crystal, system, functional, remark, calculated E_gap [eV]
perovskite compound NaTaO₃, "epitaxial (001) film at +3% misfit strain, monoclinic Cc", HSE06 on r2SCAN+rVV10 geometries, not checked against measurements, 4.23